Simulation summary

| Formula | Space group | Case | Functional | Remark | Result |
|---|---|---|---|---|---|
| Ba2TcH7 | Cm, monoclinic | - | vdW-DF3-opt2 | - | volume 14.0 A^3/atom |
| TiNi2 | Cmcm | -1% uniaxial strain along [010] | MEAM (force field) | doubtful: it relaxed to a cell whose proportions differ from the given one's by over 8% | volume 12.8 A^3/atom |
| CuAgSn | P4/nmm, tetragonal | - | r2SCAN meta-GGA | - | volume 19.6 A^3/atom |
| PtTiNb2S8 | P3m1 | +2.4% biaxial strain in the (0001) plane, other dimensions held | r²SCAN+D3(BJ) | - | lowest q = 0 optical phonon frequency ν_opt (minus sign if imaginary) 19.80 1/cm |
| ScHfIrAg | F-43m | - | MACE-MPA-0 (machine-learned potential) | without LO-TO splitting | top zone-centre optical mode 208 1/cm |
| Zn3In3As2PTe3 | Cm, monoclinic | - | BLYP+D3 | doubtful: it includes the strain energy of another functional's geometry | mixing enthalpy with respect to R3m ZnInAsTe and R3m ZnInPTe -0.476 meV/atom |
| Y2GeMoO8 | I-4 | - | DFT (PBEsol) | - | frequency of the highest optical mode at Γ in the computed cell 859.1 1/cm |
| ZrV2GaN | Cmcm | - | DFT-LDA | - | electronic density of states near the Fermi level (within about 0.4 eV) 0.767 states/eV per atom |